DFT results

polar orthorhombic (Pca21) HfO2 with Y on 12.5% of the cation sites and compensating vacancies on 3.12% of the O sites, stress-free, one quasi-random Hf28Y4O62 cell, uniform polarization reversal with the polar and spacer layers swapping roles
functional: PBEsol
remark: the same calculation in r2SCAN+rVV10 missed its lab check; real films switch at far lower fields
intrinsic coercive field from the path's steepest slope (forward): 8.7 MV/cm
intrinsic coercive field from the path's steepest slope (backward): 2.8 MV/cm

polar orthorhombic (Pca21) Hf0.5Zr0.5O2 with La on 3.12% of the cation sites, Ga on 3.12% of the cation sites and compensating vacancies on 1.56% of the O sites, stress-free, one quasi-random Hf15Zr15LaGaO63 cell, uniform polarization reversal through the tetragonal structure
functional: r2SCAN
remark: the same calculation in r2SCAN+rVV10 missed its lab check; the tetragonal structure is distorted; real films switch at far lower fields
intrinsic coercive field from the path's steepest slope (forward): 16.4 MV/cm
intrinsic coercive field from the path's steepest slope (backward): 10.1 MV/cm

polar orthorhombic (Pca21) HfO2, (001) film at +2% biaxial strain, uniform polarization reversal with oxygen crossing the cation planes, through Pbcm
functional: r2SCAN
remark: the same calculation in r2SCAN+rVV10 missed its lab check; real films switch at far lower fields
intrinsic coercive field from the path's steepest slope (forward): 18.0 MV/cm
intrinsic coercive field from the path's steepest slope (backward): 17.9 MV/cm

polar orthorhombic ZrO₂ (space group 29) with cation-site Ba at 3.12% and compensating O vacancies on 1.56% of the O sublattice, (111) film at +3% biaxial strain, one quasi-random Zr31BaO63 cell, uniform polarization reversal with oxygen crossing the cation planes, through Pbcm
functional: r²SCAN+rVV10
remark: this method missed its lab check; real films switch at far lower fields
intrinsic coercive field from the path's steepest slope (forward): 15.2 MV/cm
intrinsic coercive field from the path's steepest slope (backward): 13.7 MV/cm

Te-doped polar orthorhombic Hf₀.₅Zr₀.₅O₂ (Pca2₁) with Te on 3.12% of cation sites, stress-free, one quasi-random Zr16Hf15TeO64 cell, uniform polarization reversal through the tetragonal structure
functional: r2SCAN
remark: the same calculation in r2SCAN+rVV10 missed its lab check; real films switch at far lower fields
intrinsic coercive field from the path's steepest slope (forward): 17.8 MV/cm
intrinsic coercive field from the path's steepest slope (backward): 16.8 MV/cm

polar orthorhombic (Pca21) HfO2 with Ni on 3.12% of the cation sites and compensating vacancies on 1.56% of the O sites, stress-free, one quasi-random Hf31NiO63 cell, uniform polarization reversal with oxygen crossing the cation planes, through Pbcm
functional: r2SCAN
remark: the same calculation in r2SCAN+rVV10 missed its lab check; real films switch at far lower fields
intrinsic coercive field from the path's steepest slope (forward): 17.9 MV/cm
intrinsic coercive field from the path's steepest slope (backward): 17.9 MV/cm

polar orthorhombic Hf₀.₅Zr₀.₅O₂ (space group 29) with cation-site Ca at 3.12% and compensating O vacancies on 1.56% of the O sublattice, (111) film at +1% biaxial strain, one quasi-random Zr16Hf15CaO63 cell, uniform polarization reversal with oxygen crossing the cation planes, through Pbcm
functional: r²SCAN+rVV10
remark: this method missed its lab check; real films switch at far lower fields
intrinsic coercive field from the path's steepest slope (forward): 18.3 MV/cm
intrinsic coercive field from the path's steepest slope (backward): 16.6 MV/cm

wurtzite AlN with 8.33% Ca and 8.33% Ge on the cation sublattice, stress-free, one quasi-random Al40Ca4Ge4N48 cell, uniform polarization reversal through the layered hexagonal structure
functional: r2SCAN
remark: the same calculation in r2SCAN+rVV10 missed its lab check; real films switch at far lower fields
intrinsic coercive field from the path's steepest slope (forward): 34.5 MV/cm
intrinsic coercive field from the path's steepest slope (backward): 34.0 MV/cm